{"compound": "La4Cu3S4O4", "space_group": "Fmm2, orthorhombic", "system": "neutral O vacancy (site 2 of 2), periodic cell with 30 atoms", "method": "SOGGA", "density of states within about 0.4 eV of the Fermi level [states/eV per atom]": 0.012}
{"compound": "Pt-Au compound Pt8Au", "space_group": "Immm, orthorhombic", "method": "DFT (PBEsol)", "density of states within about 0.4 eV of the Fermi level [states/eV per atom]": 1.413}
{"compound": "ordered Mg0.6Zn0.4", "space_group": "C2/m, monoclinic", "system": "Cu replacing Zn, on 1 of 12 sublattice sites", "method": "HSE06 hybrid DFT", "density of states within about 0.4 eV of the Fermi level [states/eV per atom]": 0.269}
{"compound": "NbS3-I", "space_group": "P-1, triclinic", "system": "Ge replacing S (site 4 of 6), on 1 of 24 sublattice sites", "method": "rVV10", "density of states within about 0.4 eV of the Fermi level [states/eV per atom]": 0.197}
{"compound": "Sr-Ir-Zn compound Sr2IrZn", "space_group": "R3m, rhombohedral", "system": "La replacing Sr (site 1 of 2), on 1 of 14 sublattice sites", "method": "DFT (PBEsol)", "density of states within about 0.4 eV of the Fermi level [states/eV per atom]": 0.606}
{"compound": "Zr-Pd-Au compound Zr2PdAu", "space_group": "P4/mmm, tetragonal", "method": "DFT-LDA", "density of states within about 0.4 eV of the Fermi level [states/eV per atom]": 1.016}
{"compound": "lanthanum palladium nickel antimonide LaPdNiSb2", "space_group": "P4/nmm, tetragonal", "method": "vdW-DF2", "density of states within about 0.4 eV of the Fermi level [states/eV per atom]": 0.461}
{"compound": "Y8ZnAs3Te4", "space_group": "R-3m, rhombohedral", "system": "Si replacing As, on 1 of 6 sublattice sites", "method": "DFT (PBEsol)", "density of states within about 0.4 eV of the Fermi level [states/eV per atom]": 0.435}
{"compound": "UAsSb", "space_group": "P4/nmm, tetragonal", "method": "PBEsol+SOC", "density of states within about 0.4 eV of the Fermi level [states/eV per atom]": 1.503, "largest spin moment on one atom [μB]": 1.338, "largest orbital moment on one atom, in size [μB]": 2.112}
{"compound": "tungsten molybdenum aluminum nitride W2MoAl3N6", "space_group": "P3m1, trigonal", "system": "In replacing Mo, on 1 of 4 sublattice sites", "method": "DFT (PBEsol)", "remark": "doubtful: the cells may differ in a second way, such as a distortion that only some of them made, so their differences needn't come from the stated change", "density of states within about 0.4 eV of the Fermi level [states/eV per atom]": 0.397, "spin polarisation near the Fermi level [%]": -2.03, "net spin moment of the cell [μB]": 1.423, "largest spin moment on one atom [μB]": 0.191}
{"compound": "C15 TiCo2", "space_group": "Fd-3m, cubic", "system": "In replacing Ti, on 1 of 8 sublattice sites", "method": "SCAN+rVV10", "density of states within about 0.4 eV of the Fermi level [states/eV per atom]": 1.309}
{"compound": "Sc-Co-Pd-Zn compound ScCoPdZn", "space_group": "F-43m, cubic", "system": "neutral Sc vacancy, periodic cell with 32 atoms", "method": "HSE06 hybrid DFT", "density of states within about 0.4 eV of the Fermi level [states/eV per atom]": 0.270}
{"compound": "CaMnNiP2", "space_group": "I-4m2", "system": "neutral Mn vacancy, 25-atom cell", "method": "AM05", "density of states within about 0.4 eV of the Fermi level [states/eV per atom]": 0.575}
{"compound": "FeB-type ZrGe", "system": "Si replacing Ge, on 1 of 16 sublattice sites", "method": "r²SCAN+D3(BJ)", "density of states within about 0.4 eV of the Fermi level [states/eV per atom]": 0.290}
{"compound": "CoAl3", "space_group": "Cmcm", "method": "r²SCAN+rVV10", "density of states within about 0.4 eV of the Fermi level [states/eV per atom]": 0.280}
{"compound": "ordered Sc2Hf0.5Ti0.5NbGe2", "space_group": "I-42m, tetragonal", "method": "MS2", "density of states within about 0.4 eV of the Fermi level [states/eV per atom]": 0.704}
{"compound": "Ag-Au-Cu-Sn compound AgAu3Cu2Sn2", "space_group": "Pm, monoclinic", "system": "neutral Au antisite on the Cu site (next to 2 Ag, 3 Au, 2 Cu and 3 Sn), periodic cell with 32 atoms", "method": "HSE06 hybrid DFT", "density of states within about 0.4 eV of the Fermi level [states/eV per atom]": 0.278}
{"compound": "Y2BiO2", "space_group": "I4/mmm", "method": "MVS", "density of states within about 0.4 eV of the Fermi level [states/eV per atom]": 0.118}
{"compound": "tantalum vanadium nitride Ta4VN5", "space_group": "P-6m2, hexagonal", "system": "neutral interstitial O, periodic cell with 40 atoms", "method": "HSE06 hybrid DFT", "density of states within about 0.4 eV of the Fermi level [states/eV per atom]": 0.049}
{"compound": "B2 RuAl", "space_group": "Pm-3m", "system": "Nb substituting for Al, 1 in 16", "method": "MS-B86bl", "density of states within about 0.4 eV of the Fermi level [states/eV per atom]": 0.721}
{"compound": "niobium carbide Nb2C", "space_group": "P-3m1, trigonal", "method": "HSE06 hybrid DFT", "density of states within about 0.4 eV of the Fermi level [states/eV per atom]": 0.275}
{"compound": "Rh9Co2Zn", "space_group": "P4/mmm", "system": "neutral Rh vacancy (site 1 of 4), 48-atom cell", "method": "DFT (PBEsol)", "density of states within about 0.4 eV of the Fermi level [states/eV per atom]": 1.321, "spin polarisation near the Fermi level [%]": -4.37, "net spin moment of the cell [μB]": 23.65, "largest spin moment on one atom [μB]": 1.841}
{"compound": "Ta5BGe3", "space_group": "P6_3/mcm, hexagonal", "system": "neutral Ge vacancy, periodic cell with 36 atoms", "method": "HSE06 hybrid DFT", "density of states within about 0.4 eV of the Fermi level [states/eV per atom]": 0.329}
{"compound": "PdNi5PtGe4", "space_group": "P3m1", "system": "neutral Pt-on-Ge antisite (7-fold site), 33-atom cell", "method": "HSE06 hybrid DFT", "density of states within about 0.4 eV of the Fermi level [states/eV per atom]": 0.411}
{"compound": "manganese boride MnB2", "space_group": "P6/mmm, hexagonal", "system": "Si replacing Mn, on 1 of 8 sublattice sites", "method": "HISS", "remark": "not the ground state", "density of states within about 0.4 eV of the Fermi level [states/eV per atom]": 0.224, "spin polarisation near the Fermi level [%]": 37.00, "net spin moment of the cell [μB]": 23.97, "largest spin moment on one atom [μB]": 3.514}
{"compound": "scandium zinc germanide Sc2Zn3Ge", "space_group": "Fmmm, orthorhombic", "method": "vdW-DF3-opt2", "density of states within about 0.4 eV of the Fermi level [states/eV per atom]": 0.558}
{"compound": "Nb4Cu3", "space_group": "Cmmm", "method": "AM05", "density of states within about 0.4 eV of the Fermi level [states/eV per atom]": 0.905}
{"compound": "calcium niobium oxide CaNb3O6", "space_group": "Immm, orthorhombic", "system": "Ta replacing Nb (6-fold site), on 1 of 12 sublattice sites", "method": "v2-sregTM", "density of states within about 0.4 eV of the Fermi level [states/eV per atom]": 0.364}
{"compound": "ordered Mg0.5Zn1.5Ga", "space_group": "Immm, orthorhombic", "system": "Ca replacing Mg, on 1 of 6 sublattice sites", "method": "HSE12", "density of states within about 0.4 eV of the Fermi level [states/eV per atom]": 0.202}
{"compound": "BaSr2Cu", "space_group": "R3m", "method": "HSE06 hybrid DFT", "density of states within about 0.4 eV of the Fermi level [states/eV per atom]": 0.893}
{"compound": "Zr-Nb-Ru compound Zr2Nb2Ru", "space_group": "R3m, rhombohedral", "method": "revTPSS", "density of states within about 0.4 eV of the Fermi level [states/eV per atom]": 1.001}
{"compound": "manganese iron arsenide MnFeAs", "space_group": "F-43m, cubic", "system": "Mo replacing Mn, on 1 of 8 sublattice sites", "method": "vdW-DF2", "remark": "doubtful", "density of states within about 0.4 eV of the Fermi level [states/eV per atom]": 0.660, "spin polarisation near the Fermi level [%]": 84.78, "net spin moment of the cell [μB]": 15, "largest spin moment on one atom [μB]": 2.770}